Simulation summary

At the r2SCAN level, CaRuB (space group P4/nmm) shows a net magnetic moment of 0.00 μB/atom.